First-principles data

vacuum-separated HfO2 (112) slab containing 8 cation planes and constructed from the tetragonal structure (space group P42/nmc), Miller indices referred to a 3.6 × 3.6 × 5.2 Å cell, under -3% biaxial strain, clean surfaces
functional: HSE06 on r²SCAN+rVV10 geometries
remark: not checked against measurements; it may have no barrier to the lower form; only metastable; the k-mesh can miss a band edge
electron affinity (from the bulk band edge, mean of both faces): 1.73 eV